Simulation summary

Q: What does RPBE//rev-vdW-DF2 give for the reaction AlH3(N(CH3)3)* → AlH3* + N(CH3)3* on Al-terminated θ-CuAl2(001) (remark: this method puts whole depositions too far uphill)?
A: The reaction energy at infinite separation of the adsorbed species is 0.35 eV.

Task: estimate the RPBE ΔSCF on r2SCAN+rVV10 geometries result for a Si atom (in C6H19N2Si, which has no bond to the surface; bonded to 2 N and 2 C) of reacted SiMe2(NMe2)2 (turned into C6H19N2Si (with H from the slab, with no bond to the surface)) on Ru(0001) with 1 ML of H in fcc sites (surface concentration Γ = 0.99 nm⁻²) (remark: not checked against measurements; other products may be lower; the hole is probably overscreened in this small cell; a charge-transfer final state, so the main line may lie higher).
Answer: core-level Si 2p3/2 binding-energy shift (relative to Si bonded to 2 N and 2 C in gaseous SiMe2(NMe2)2, after adding the adsorbate-free surface's work function) 1.90 eV

Q: What does PBEsol + Boltzmann transport with a constant mean free path give for Li2CdGe (space group Fm-3m) (r2SCAN structure) (remark: not checked against measurements; the lattice has imaginary phonons at 295 K in one or more functionals)?
A: The transverse orbital magnetoresistance ratio averaged over three axes for field times mean free path of 100 T nm is 1.3 %, the transverse orbital magnetoresistance ratio averaged over three axes for field times mean free path of 1000 T nm is 37 %, the orbital Δρ/ρ (B ∥ I, three-axis average, Bℓ = 100 T nm) is 0.98 % and the orbital Δρ/ρ (B ∥ I, three-axis average, Bℓ = 1000 T nm) is 17 %.

Q: What does DFT-LDA give for wurtzite GaN alloyed with Fe at 8.33% of the cation sites (zero stress, one Ga$_{44}$Fe$_4$N$_{48}$ special quasirandom structure (SQS)) (remark: not checked against measurements)?
A: The a is 3.155 Å and the c-axis lattice parameter is 5.142 Å.

Q: What does GGA-PBEsol give for the band of the scissor of SiH2 bonded to Ge and Si (one mode per cell) at the reacting site after the step Si2H6(g) → Si2H5* + H* (at neighbouring atoms of two dimers in one row (bare Si and bare Ge)) on bare Si(001) slab with the (2×1) reconstruction (computational cell 2.4 nm² in area) (remark: not checked against measurements; the product may have lower forms)?
A: The infrared intensity per cell for polarization perpendicular to the surface is 4.1 km/mol.

Q: What does r2SCAN+rVV10//rev-vdW-DF2 give for loss of one H atom from adsorbed CH$_3$NH to the surface, forming CH$_3$N* and H*, on Si-terminated WSi$_2$(112) in the tetragonal phase (remark: the same calculation in rev-vdW-DF2 missed its lab check; the surface itself rearranges)?
A: The forward activation barrier from the adsorbed reactant is 1.64 eV.

Q: What does DFT-LDA give for wurtzite GaN alloyed with Y at 16.7% of the cation sites ((0001) film, biaxial strain ε = +1%, one Ga$_{40}$Y$_8$N$_{48}$ quasirandom cell, no domain walls) (remark: not checked against measurements)?
A: The piezoelectric tensor component e$_{33}$ is 1.65 C/m², the piezoelectric tensor component e$_{31}$ is -0.55 C/m², the piezoelectric tensor component e$_{15}$ is -0.30 C/m² and the piezoelectric modulus e$_{31}$,f of a laterally clamped film is -1.25 C/m².

Task: estimate the r²SCAN result for an O vacancy in a stack of orthorhombic Hf0.5Zr0.5O2 between TiN(111) electrodes (at interface 2, 1.4 Å away from the last atomic plane of the electrode, bonded to 2×Hf and 3×Ti, 6.3×10¹³ cm⁻²) (remark: one site in one model; far spins add noise; not checked against measurements).
Answer: defect formation energy at the electrode Fermi level, referenced to O$_2$ molecules 5.38 eV, O scavenging energy, site to electrode interstitial (negative if favorable) 6.53 eV, scavenging energy for moving this site's O into an existing N vacancy in the electrode (negative = favourable) 0.52 eV and interface segregation energy of O from this site, nearer interface (negative if favourable) -0.45 eV

Task: estimate the rev-vdW-DF2//r2SCAN+rVV10 result for the reaction N2H4 → NHNH2* + H* (dissociative adsorption) on bare Rh(111) surface (slab model with a 0.99 nm² lateral cell) (remark: r2SCAN+rVV10 missed its lab check on barriers; its electronic state is in doubt; r2SCAN+rVV10's magnetism here may be an artefact).
Answer: barrier height referenced to the adsorbed state 0.84 eV, E$_{TS}$ relative to separated reactants -0.71 eV and barrier for the reverse reaction 0.75 eV

Q: What does DFT-LDA give for CaHfO$_3$ (perovskite) ((001) film, +3% epitaxial strain, P21/m structure) (remark: not checked against measurements)?
A: The strain energy relative to the unstrained cell is 122.5 meV per formula unit and the average in-plane normal stress (positive in tension) is 10.2 GPa.

Task: estimate the LAK on r2SCAN geometries result for an O atom (bonded to 2 In and 1 Ga; 3.24 Å from the defect) at interstitial H (charge -1; as a hydroxyl; nearest metals Zn at 2.3 Å, Zn at 2.3 Å, Zn at 2.5 Å, In at 2.7 Å and In at 3.1 Å) in amorphous In-Ga-Zn-O (In:Ga:Zn = 4:2:3) (remark: such values missed their lab check; a learned potential made the glass; it may ionize in a larger cell; metals trap two of the electrons, and in HSE06 such forms are almost never as stable as charge +1).
Answer: electric quadrupole coupling constant C_Q of the O-17 nucleus 5.12 MHz

Q: What does PBE0-D3(BJ)//ωB97X-D3(BJ) give for the gas-phase dissociative electron attachment e⁻ + SbH2(vinyl) → SbH(vinyl)⁻ + H (remark: not checked against measurements)?
A: The thermodynamic threshold (T = 0 K) is 1.34 eV.